Calculated properties

crystal, space group, case, method, remark, result
surface reaction NH3* + Br* → NH2* + HBr* on D0₂₃-structured ZrAl3(110) terminated by Al, -, -, RPBE//rev-vdW-DF2, -, activation barrier from the separately adsorbed reactants 1.61 eV
hexagonal gallium(III) nitride, -, "Ga-site Fe paired with a N self-interstitial, charge -1, spin 3/2, about Cs symmetry, nucleus: Ga with 4 N at 1.86 to 1.94 Å, 3.35 Å from the atom with the most spin, mean of 2 alike", r2SCAN on HSE06 geometries, -, quadrupole coupling eQVzz/h of ⁶⁹Ga -13.9 MHz; net spin on the atom (in its Voronoi cell) 0.004 electrons
hafnon (hafnium orthosilicate), -, "Hf-site La paired with Hf-site Ti, charge +1, spin 1, about C1 symmetry, nucleus: Si with 4 O at 1.60 to 1.64 Å, 1.64 Å from the atom with the most spin", PBEsol on HSE06 geometries, -, net spin on the atom (in its Voronoi cell) -0.005 electrons
gaseous BF2(NH2), -, name: aminodifluoroborane, binary-encounter-Bethe (BEB) theory on G0W0 levels//ωB97X-D3(BJ), not checked against measurements, electron energy at the peak of the ionization cross section 102 eV
reaction Ti(CH3)(NH3)Cp2* → Ti(CH3)Cp2* + NH3* on N/Ti-terminated TiN(100), -, -, rev-vdW-DF2, this method puts whole depositions too far uphill, reaction energy (each species adsorbed separately) -0.97 eV
cubic Y2O3, Ia-3, "Fe on Y's site, on the Y site with 6 O neighbours at a mean 2.28 Å, net spin 5 μB at charge 0 and 4 μB at charge -1", r2SCAN, "the host also self-traps holes; such barriers missed their lab check, and real ones can be far lower", classical capture barrier from the configuration-coordinate curves (hole capture at charge -1) 0.87 eV; Marcus capture barrier (hole capture at charge -1) 0.81 eV
bare (110) surface of InAs, -, "etch step ClF3(g) → ClF2 (on 1 As and 1 In) + F (on 1 In) (ClF3 breaking its Cl-F bond), cell area 1.57 nm²", r2SCAN+rVV10, charges from the smooth valence density, total Bader charge of the atoms that came from the gas (with the products adsorbed) -1.42 e
Mo2C, Pbcn, interstitial Ta, PBEsol on r2SCAN geometries, not checked against measurements; it pushes an atom of Mo off its site, solution energy (against bulk Ta) 5.06 eV
Pt ad-cluster of 4 atoms on Rh(111), -, minimum-energy piled-up or vertical arrangement, PBEsol, -, shortest Pt-Pt distance within the cluster 2.55 Å; shortest distance to a surface Rh atom 2.53 Å; net Bader charge on the cluster -0.40 e; net Hirshfeld spin moment on the cluster 0.0 μB; adhesion energy against the free cluster frozen in this shape (positive if bound) 9.85 eV
w-aluminum nitride, -, "Al-site Li, charge -1, spin 1/2, about C3v symmetry, nucleus: Al with 4 N at 1.89 to 1.91 Å, 2.83 Å from the atom with the most spin", HSE06, the isotropic part lacks core polarization, isotropic ²⁷Al hyperfine coupling a 5.40 MHz; axial ²⁷Al hyperfine coupling b (A∥ = a + 2b) 0.38 MHz
a-In-Zn-O (cation ratio In:Zn = 1:5), -, "Zn atom (bonded to 5 O; 3.39 Å from the defect) at interstitial H (charge -1; as H on metal; nearest metals Zn at 1.7 Å, Zn at 1.7 Å, Zn at 2.9 Å, Zn at 3.1 Å and Zn at 3.2 Å)", HSE06 on r2SCAN geometries, such values missed their lab check; a learned potential made the glass; usually not the lowest form at this charge, quadrupole coupling C_Q of ⁶⁷Zn 24.6 MHz
3C-silicon carbide, -, "Si-site Be, 3C polytype, charge -1, spin 1/2, about C3v symmetry, nucleus: Si with 4 C at 1.88 to 1.89 Å, 4.64 Å from the atom with the most spin, mean of 3 alike", HSE06, -, net spin on the atom (in its Voronoi cell) 0.005 electrons; net p spin on the atom (in its PAW sphere) 0.002 electrons; net d spin on the atom (in its PAW sphere) 0.001 electrons
dissociation of adsorbed CH3F into adsorbed CH3 and F on Mo/Si-terminated tetragonal MoSi2(110), -, -, rev-vdW-DF2, this method missed its lab check, activation barrier from the adsorbed reactant 0.89 eV; energy of the transition state relative to the gas-phase reactant 0.47 eV
c-silicon, -, "Au on a lattice site paired with a Mn interstitial defect, spin magnetic moments of 3 and 4 μB in charge states +1 and 0, respectively", HSE06, "may be a broken-symmetry spin state; from an extrapolated curve; such barriers missed their lab check, and real ones can be far lower", classical capture barrier from the configuration-coordinate curves (electron capture at charge +1) 0.96 eV; classical capture barrier from the configuration-coordinate curves (hole capture at charge 0) 0.38 eV
clean Si0.5Ge0.5(100)-p(2×2) with buckled dimers, -, "O atom (bonded to O, and to Si of the surface) of intact adsorbed O3, surface coverage 0.82 nm⁻²", r2SCAN on r2SCAN+rVV10 geometries, "one random arrangement of the alloy; at best metastable, as a reacted form is lower; less sure, as electrons probably drifted into a level that the hole pulls down", "Bader charge of O (with the core hole, counting its charge) -0.56 e; adsorbate's gain of Bader electrons with the core hole (which overstates the charge transfer) 0.48"
rutile titania, -, "Ti-site Al paired with O-site F, q = 0", r2SCAN, -, Bader charge of O (mean over 3 atoms 3.0 Å from the defect's centre) -1.17 e; Bader charge of O (one atom 3.1 Å from the defect's centre) -1.18 e; Bader charge of Ti (one atom 3.7 Å from the defect's centre) 2.35 e; Bader charge of O (mean over 2 atoms 3.7 Å from the defect's centre) -1.17 e; Bader charge of O (one atom 4.2 Å from the defect's centre) -1.14 e; Bader charge of O (one atom 4.7 Å from the defect's centre) -1.16 e
amorphous In-Ga-Zn oxide (In:Ga:Zn = 2:2:1), -, "O atom (neighbours Ga at 1.86 Å (which has 4 O), In at 2.10 Å (5 O), In at 2.13 Å (6 O)), defect-free, quenched sample 5, 1 eV broadening, energy scale calibrated to ZnO's measured peak", r2SCAN with half a core hole, not checked against measurements; a learned potential made the glass, peak cross-section of the O K-edge absorption (1st of 3 peaks) 0.87 Mb; peak cross-section of the O K-edge absorption (2nd of 3 peaks) 0.96 Mb; peak cross-section of the O K-edge absorption (3rd of 3 peaks) 0.54 Mb
"hydroxylated α-cristobalite SiO2(101) (single silanols, 4.9 OH/nm²)", -, "band of the O-H stretch of weakly hydrogen-bonded OH bonded to Si (the higher in wavenumber of 2 such; 2 modes per cell) at the reacting site before the step O-H* + HfCp(NMe2)3 → O-Hf(C5H5)(NMe2)2* + HNMe2, 1.6 nm² surface cell", rev-vdW-DF2, not checked against measurements, "infrared intensity (per cell, field normal to the surface) 5.0 km/mol"
cubic aluminum arsenide, F-43m, "Fe substituting for Al at the As core of a 30° Shockley partial, Burgers vector 1/6⟨112⟩, line along ⟨110⟩, glide plane (111), core structure: glide set, with its core atoms paired along the line, one defect per 16.1 Å of line", r2SCAN, -, "distance from Fe to its nearest atom (in the bulk, charge -1) 2.45 Å; Löwdin charge of Fe (in the bulk, charge -1) 0.98 e; Hirshfeld moment of Fe (in the bulk, charge -1) 3.38 μB"
reaction NiCp2(g) + 3 SiH2Cl2(g) → NiSi(s) + 2 CpH(g) + 2 SiHCl3(g) + H2(g), -, -, r2SCAN+rVV10//rev-vdW-DF2, "this method missed its lab check, putting depositions too far uphill", electronic reaction energy -1.77 eV; reaction free energy with each gas at 1 bar (200 °C) -2.16 eV; reaction free energy with each gas at 1 bar (300 °C) -2.25 eV; reaction free energy with each gas at 1 bar (400 °C) -2.34 eV
baddeleyite (zirconium dioxide), -, "Zr-site Nb paired with Zr-site Sr, charge-state-specific ground-state geometry", HSE06, the supercell may bias an open shell's anisotropy; it may have changed its form; not checked against measurements, "change in formation energy at -2% biaxial strain in the (001) plane (charge -2, Fermi level at the valence band top) 582 meV"
a Si dangling bond (backed by two O and one Si) near the interface of SiO2 on Si(111), -, "1.4 Å into the amorphous SiO2 from interface 1, total charge +1, reaction: Si-H + H in a bond of the channel → bare Si + H2", r2SCAN, one path at one site in one model; the same calculation in HSE06 missed its lab check, "energy of the transition state relative to the neutral dangling bond alone, H2 in the gas and a hole at the valence edge of Si 0.55 eV; energy of the final state relative to the neutral dangling bond alone, H2 in the gas and a hole at the valence edge of Si -0.44 eV"
HF2⁻ attack on a Ge(OH)-OGeOH cluster representing GeO with Ge–O bond rupture in aqueous medium, -, "associative pathway, 3 additional explicit waters, etchant concentration 1 mol/L", ωB97M-V/SMD//B3LYP-D4, this method missed its lab check, gas-phase electronic part of the Gibbs energy barrier at 25 °C 83.5 kJ/mol; continuum solvation part of the Gibbs energy barrier at 25 °C -22.7 kJ/mol; zero-point part of the Gibbs energy barrier at 25 °C -4.5 kJ/mol; thermal enthalpy part of the Gibbs energy barrier at 25 °C -0.7 kJ/mol; entropic (-TΔS) part of the Gibbs energy barrier at 25 °C -0.2 kJ/mol
ordered Hf0.5Zr0.5O2, Pc, "Hf-site Ta paired with a H interstitial defect, spin-polarized, total moment 1 μB at charge state -1 and 0 μB at charge state -2, not the lowest-energy structure but a metastable one at charge state -2", r2SCAN, this method missed its lab check, transition level above valence band (-1/-2) 4.29 eV; transition level below conduction band (-1/-2) 0.17 eV